DFT results

DFT-r2SCAN predicts that Pb₂Mg₂NaCs₃ in Pm, No. 6 has an n-type DOS effective mass of 0.20 m0, a Nc at 300 K of 2.2e+18 cm^-3, a spacing of the two lowest CBs of 0.17 eV, an effective mass of holes of 1.7 m0, a density-of-states mass md* for holes of 3.5 m0 and a NV (300 K) of 1.6e+20 cm^-3.

r2SCAN+rVV10 gives C10H12N2 in Cc an n-type DOS effective mass of 11 m0, a Nc at 300 K of 8.8e+20 cm^-3, a spacing of the two lowest CBs of 0.00 eV, an effective mass of holes of 4.7 m0, a density-of-states mass md* for holes of 8.6 m0 and a NV (300 K) of 6.4e+20 cm^-3.